| compound | space group | case | theory | remark | result |
|---|---|---|---|---|---|
| tetragonal SrWO4 | - | Ir dopant on a W site, 1 out of 4 | HSE06 | - | computed gap between filled and empty levels 1.770 eV; net spin moment of the cell 1 μB; largest spin moment on one atom 0.454 μB |
| ZrAu3Al2 | P63/mmc | Pd substituting for Au (11-fold site), 1 in 18 | MACE-MPA-0 (machine-learned potential) | - | substitution energy -0.70 eV |
| Zr2Te | C2/m | - | r²SCAN | - | density of states within about 0.4 eV of the Fermi level 0.734 states/eV per atom |
| NiCu (10-11) | R-3m | d_slab = 4.3 Å | r²SCAN | - | work function 4.65 eV |
| Y2Pd3RhGe4 | P-4m2 | neutral missing Pd atom (5-fold site), 40-atom supercell, elemental reference states | HSE06 | doubtful: it includes the strain energy of another functional's geometry | formation energy 1.82 eV |
| Au8Ag3In2 (110) | Cmmm | d_slab = 21.0 Å | PBEsol | - | density of states within about 0.2 eV of the Fermi level 0.293 states/eV per atom |
| Co4InS8 (001) | F-43m | d_slab = 14.4 Å | r²SCAN | - | computed band gap 0.00 eV |
| In3AlSe6 | Cm | Zr dopant on an In site (4-fold site), 1 out of 12 | rVV10 | doubtful | net spin moment of the cell 0.287 μB; largest spin moment on one atom 0.040 μB |
| GdVO4 | - | (100) film, about 7 Å thick, with Se for the outermost O | HISS | - | largest spin moment on one atom 6.928 μB |
| Zn5S4Te (100) | I-4 | d_slab = 4.3 Å | HISS | doubtful: it includes the strain energy of another functional's geometry | surface energy 0.75 J/m2 |
| Nb3MoAl4 | I4mm | - | SevenNet-l3i5 (machine-learned potential) | - | volume 16.6 Å³/atom |
| Ca2Au4Ga3Sn | P-4m2 | neutral missing Ca atom, 30-site supercell | HSE06 | - | density of states within about 0.4 eV of the Fermi level 0.330 states/eV per atom |
| W2SSeTe2 | P3m1 | - | HSE06 | - | computed widest gap near the Fermi level 0.484 eV; computed gap between filled and empty levels 0.484 eV |
| Lu2BiO2 | - | slab model of the (101) surface, slab thickness of about 7 Å, indexed in the ordered cell, Lu atoms nearest the surface replaced with Sc | PBEsol | - | density of states within about 0.2 eV of the Fermi level 0.222 states/eV per atom |
| Pt4Ni3Sn (100) | I4/mmm | d_slab = 9.7 Å | r²SCAN | doubtful | work function 4.94 eV |
| BaPtGa3 | I4mm | neutral missing Pt atom, 25-atom supercell, elemental reference states | optB88-vdW | doubtful: it includes the strain energy of another functional's geometry | formation energy 2.32 eV |